TPSS run on ordered PbSe0.5S0.5 (space group P4/mmm) (remark: doubtful: the cell and its end members may not have kept one structure) finished: energy of mixing from PbS and PbSe in the Fm-3m structure = 13.59 meV/atom